cubic Al2CoRu in Fm-3m, Sn(Al) center, 1-in-16 replacement by PBEsol (remark: doubtful) → density of states within about 0.4 eV of the Fermi level 0.441 states/eV per atom